Calculated properties

Crystal, Space group, Theory, Wavelength (dip in reflectance) [nm], Reflectance (dip in reflectance) [%]
Mg2Ag6Zn3, C2/m, r²SCAN, 530, 67